Calculated properties

1. sodium lanthanum titanate (I-42m), (100)-oriented surface, 8.2 Å slab: PBEsol+U electron affinity 3.42 eV
2. TaSi$_{3}$C$_{3}$Sn (Pmm2), neutral Sn interstitial, calculated in a cell of 32 atoms: PBE largest shift of a host atom 2.324 Å
3. KTiSe$_{2}$ (R3m): PBE net moment 0.24 μB per atom
4. Ba2ZrPbO6 (I4/m): r2SCAN+rVV10 elastic Debye temperature 417.9 K
5. lithium metagermanate (Cmc2$_{1}$), F-for-O substitution (4-fold site), 1 in every 18 substituted: r2SCAN+D3(BJ) net spin moment of the cell 1 μB, largest spin moment on one atom 0.137 μB
6. NbWN2Cl2 (Cm), sheet, 2 layers: LDA (remark: doubtful) work function 4.16 eV
7. La$_{4}$Se$_{3}$O$_{4}$ (Amm2), Sb-for-Se substitution (13-fold site), 1 in every 9 substituted: PBEsol lattice constant a 8.389 Å, lattice constant b 4.109 Å, lattice constant c 13.17 Å, mean distance from the doped site to its 13 nearest neighbours 3.336 Å, change in volume per atom 1.120 %
8. InBNSb (R3m), (11-20)-oriented surface, 3.6 Å slab: LDA (remark: doubtful: it includes the strain energy of another functional's geometry) surface energy 0.66 J/m²
9. tungsten disulfide (P6$_{3}$/mmc), neutral interstitial H atom, calculated in a cell of 24 atoms: GFN1-xTB (tight binding) theoretical widest gap near the Fermi level 1.083 eV, theoretical gap between filled and empty levels 0.000 eV [experiment: undoped WS2 (2H, P63/mmc): band gap 1.35 eV (bulk)]
10. HfSi$_{3}$O$_{8}$ (C2/m), N-for-O substitution (site 2 of 3), 12.5% N doping: PW91 net spin moment of the cell 1 μB, largest spin moment on one atom 0.501 μB
11. fluorite cadmium fluoride (Fm-3m), (111)-oriented surface, 12.7 Å slab: r²SCAN ionization potential 8.60 eV [experiment: CdF2 (Fm-3m): ionisation energy 11.7 eV (photoemission threshold, Ar-sputtered and annealed surface, UPS)]
12. MoB4 (Immm), (110) surface, 10.2 Å film: LDA work function 5.33 eV